First-principles data

formula & system & theory & remark & result \\
\hline
a regular Si-O bond near the interface of amorphous Y2O3 on amorphous SiO2 & 0.7 Å into the amorphous SiO2 from interface 1, total charge 0, reaction: among the atoms of Si-O + a free H atom, a step that breaks Y-O, Y-O and Si-O and forms Y-O, Y-O, Y-O and O-H & r2SCAN & one path at one site in one model; a more direct path may be much lower; an end point may not be fully relaxed; may include a change elsewhere in the stack; not checked against measurements & energy of the transition state relative to the neutral site alone and a free H atom 1.14 eV \\
O vacancy close to the o-HfO$_{2}$(100)/a-SiO$_{2}$ heterointerface & 5.0 Å into the amorphous SiO2 from interface 1, total charge 0, reaction: Si-Si + a free H atom → Si• + H-Si, or a bridge of H & r2SCAN+rVV10 & one path at one site in one model; an end point may not be fully relaxed; may include a change elsewhere in the stack; not checked against measurements & energy of the transition state relative to the neutral site alone and a free H atom -0.14 eV; energy of the final state relative to the neutral site alone and a free H atom -1.58 eV \\